{"compound": "Se3Sn4Te", "system": "two-dimensional (2D) nanosheet, in-plane strain: +1.5%, biaxial", "method": "DFT (LDA)", "electron affinity [eV]": 3.73}
{"compound": "thorium nitride iodide (ThNI)", "system": "two-dimensional (2D) nanosheet", "method": "hybrid DFT (HSE06)", "electron affinity [eV]": 2.67}
{"compound": "bismuth oxyiodide (BiOI)", "system": "two-dimensional (2D) nanosheet", "method": "DFT (r2SCAN)", "electron affinity [eV]": 4.71}
{"compound": "SnS2", "system": "sheet, +3% biaxial strain in its plane", "method": "HSE06@PBE", "electron affinity [eV]": 5.08}